Calculated properties

Crystal, Symmetry, Functional, Mean density of states in a window of roughly ±0.2 eV centred on E_F [states/eV per atom]
SrTi2Pt2, I4/mmm, DFT-LDA, 0.623